Simulation summary

Q: What does B2GP-PLYP-D3(BJ)//ωB97X-D3(BJ) give for the gas-phase ion-pair formation e⁻ + ZrCl3(dmae) → ZrCl3⁻ + dmae⁺ (rearranged) + e⁻ (dmae: 2-dimethylaminoethoxo) (remark: not checked against measurements; a ground state's spin is unsure; spin-contaminated)?
A: The thermodynamic threshold energy at 0 K is 9.13 eV.

Task: estimate the r²SCAN-D4//ωB97X-D3(BJ) result for electron-attachment-induced dissociation of gaseous MoCl$_{5}$(py) into MoCl$_{4}$(py) and a free Cl⁻ ion (py: pyridine) (remark: not checked against measurements).
Answer: thermodynamic threshold energy at 0 K -1.46 eV

Task: estimate the B2GP-PLYP-D3(BJ)//ωB97X-D3(BJ) result for the gas-phase dissociative ionization e⁻ + AlH(SMe) → AlH + SMe⁺ (rearranged) + 2 e⁻ (remark: not checked against measurements).
Answer: thermodynamic threshold energy at 0 K 10.32 eV

Q: What does r²SCAN-D4//ωB97X-D3(BJ) give for Cl atom loss on electron ionization of gaseous ZrCl$_{3}$(NiPr$_{2}$) leaving a rearranged ZrCl$_{2}$(NiPr$_{2}$)⁺ cation and 2 free electrons (remark: not checked against measurements)?
A: The thermodynamic threshold energy at 0 K is 11.35 eV.

Task: estimate the B2GP-PLYP-D3(BJ)//ωB97X-D3(BJ) result for the gas-phase dissociative ionization e⁻ + SiCl3(iPr-amd) → SiCl2(iPr-amd)⁺ + Cl + 2 e⁻ (iPr-amd: N,N'-diisopropylacetamidinato) (remark: not checked against measurements).
Answer: thermodynamic threshold energy at 0 K 9.00 eV

Task: estimate the B2GP-PLYP-D3(BJ)//ωB97X-D3(BJ) result for the gas-phase dissociative electron attachment e⁻ + Y(NMe2)2(OH) → Y(NMe2)2⁻ + OH (remark: not checked against measurements).
Answer: thermodynamic threshold energy at 0 K 4.67 eV

Task: estimate the r²SCAN-D4//ωB97X-D3(BJ) result for the gas-phase ion-pair formation e⁻ + GaCl(NMe2) → GaCl⁻ + NMe2⁺ (rearranged) + e⁻ (remark: not checked against measurements).
Answer: thermodynamic threshold energy at 0 K 6.51 eV

Q: What does ωB97M-V//ωB97X-D3(BJ) give for the gas-phase dissociative ionization e⁻ + BMe2(acac) → BMe2 + acac⁺ (rearranged) + 2 e⁻ (acac: acetylacetonato) (remark: not checked against measurements)?
A: The thermodynamic threshold energy at 0 K is 13.95 eV.

Q: What does CCSD(T)//ωB97X-D3(BJ) give for the gas-phase dissociative ionization e⁻ + ScCl2(OSiMe3) → ScCl(OSiMe3)⁺ (rearranged) + Cl + 2 e⁻ (remark: not checked against measurements)?
A: The thermodynamic threshold energy at 0 K is 11.37 eV.

Task: estimate the PBE0-D3(BJ)//ωB97X-D3(BJ) result for the gas-phase dissociative ionization e⁻ + ZrCl3(hmds) → ZrCl2(hmds)⁺ (rearranged) + Cl + 2 e⁻ (hmds: bis(trimethylsilyl)amido) (remark: not checked against measurements).
Answer: thermodynamic threshold energy at 0 K 10.48 eV

Task: estimate the PBE0-D3(BJ)//ωB97X-D3(BJ) result for the gas-phase dissociative electron attachment e⁻ + Pd(MeCp)(allyl) → Pd(MeCp) + allyl⁻ (remark: not checked against measurements).
Answer: thermodynamic threshold energy at 0 K 2.55 eV

Q: What does B2GP-PLYP-D3(BJ)//ωB97X-D3(BJ) give for the gas-phase dissociative electron attachment e⁻ + TeMe(NiPr2) → TeMe + NiPr2⁻ (remark: not checked against measurements)?
A: The thermodynamic threshold energy at 0 K is 0.98 eV.

Q: What does B2GP-PLYP-D3(BJ)//ωB97X-D3(BJ) give for the gas-phase ion-pair formation e⁻ + BH(tBu)2 → B(tBu)2⁺ + H⁻ + e⁻ (remark: not checked against measurements)?
A: The thermodynamic threshold energy at 0 K is 9.23 eV.

Task: estimate the B2GP-PLYP-D3(BJ)//ωB97X-D3(BJ) result for the gas-phase dissociative ionization e⁻ + BH2(NMe2) → BH2 + NMe2⁺ (rearranged) + 2 e⁻ (remark: not checked against measurements).
Answer: thermodynamic threshold energy at 0 K 11.33 eV

Task: estimate the B2GP-PLYP-D3(BJ)//ωB97X-D3(BJ) result for the gas-phase dissociative electron attachment e⁻ + GeF(hmds) → Ge(hmds) + F⁻ (hmds: bis(trimethylsilyl)amido) (remark: not checked against measurements).
Answer: thermodynamic threshold energy at 0 K 2.18 eV

Task: estimate the r²SCAN-D4//ωB97X-D3(BJ) result for the gas-phase dissociative electron attachment e⁻ + Zr(NMe2)3(O2CH) → Zr(NMe2)2(O2CH) + NMe2⁻ (remark: not checked against measurements).
Answer: thermodynamic threshold energy at 0 K 3.17 eV

Task: estimate the CCSD(T)//ωB97X-D3(BJ) result for the gas-phase dissociative electron attachment e⁻ + YCl2(OtBu) → YCl(OtBu) + Cl⁻ (remark: not checked against measurements).
Answer: thermodynamic threshold energy at 0 K 1.77 eV

Q: What does B2GP-PLYP-D3(BJ)//ωB97X-D3(BJ) give for the gas-phase dissociative ionization e⁻ + TaCl3(OiPr)2 → TaCl2(OiPr)2 + Cl⁺ + 2 e⁻ (remark: not checked against measurements)?
A: The thermodynamic threshold energy at 0 K is 17.22 eV.

Q: What does CCSD(T)//ωB97X-D3(BJ) give for the gas-phase dissociative ionization e⁻ + GaMe2(nBu) → GaMe2⁺ + nBu + 2 e⁻ (remark: not checked against measurements)?
A: The thermodynamic threshold energy at 0 K is 9.10 eV.

Q: What does r²SCAN-D4//ωB97X-D3(BJ) give for the gas-phase dissociative electron attachment e⁻ + PtMe2(PMe3) → PtMe2⁻ + PMe3 (remark: not checked against measurements)?
A: The thermodynamic threshold energy at 0 K is 0.95 eV.

Task: estimate the ωB97M-V//ωB97X-D3(BJ) result for the gas-phase dissociative ionization e⁻ + V(OH)(OEt)3 → V(OH)(OEt)2 + OEt⁺ (rearranged) + 2 e⁻ (remark: not checked against measurements).
Answer: thermodynamic threshold energy at 0 K 9.58 eV

Task: estimate the B2GP-PLYP-D3(BJ)//ωB97X-D3(BJ) result for the gas-phase dissociative electron attachment e⁻ + SbMe2(OSiMe3) → SbMe(OSiMe3) + CH3⁻ (remark: not checked against measurements).
Answer: thermodynamic threshold energy at 0 K 2.52 eV

Q: What does CCSD(T)//ωB97X-D3(BJ) give for the gas-phase dissociative ionization e⁻ + GeCl3(SMe) → GeCl2(SMe) + Cl⁺ + 2 e⁻ (remark: not checked against measurements)?
A: The thermodynamic threshold energy at 0 K is 16.74 eV.

Task: estimate the CCSD(T)//ωB97X-D3(BJ) result for the gas-phase dissociative ionization e⁻ + NiCl2(SMe2) → NiCl(SMe2) + Cl⁺ + 2 e⁻ (remark: not checked against measurements).
Answer: thermodynamic threshold energy at 0 K 15.97 eV